{"compound": "Rh2 Y1 Zr2", "space_group": "I4/mmm, no. 139", "method": "r2SCAN", "CIELAB lightness L*": 76, "CIELAB a* (+ red, − green)": 2, "CIELAB yellow-blue coordinate b*": 5, "CIELAB chroma": 6}
{"compound": "niobium gallium carbide (Nb2GaC)", "space_group": "R-3m, no. 166", "method": "r2SCAN", "CIELAB lightness L*": 76, "CIELAB a* (+ red, − green)": 1, "CIELAB yellow-blue coordinate b*": 0.00, "CIELAB chroma": 1}
{"compound": "In3GaSn2", "space_group": "Cmmm", "method": "r2SCAN", "CIELAB lightness L*": 93, "CIELAB a* (+ red, − green)": 0.00, "CIELAB yellow-blue coordinate b*": 0.00, "CIELAB chroma": 0.00}
{"compound": "Ag1 Ge1 Rh1 Sr1", "space_group": "P4/nmm, no. 129", "method": "r2SCAN", "CIELAB lightness L*": 75, "CIELAB a* (+ red, − green)": 3, "CIELAB yellow-blue coordinate b*": 7, "CIELAB chroma": 8}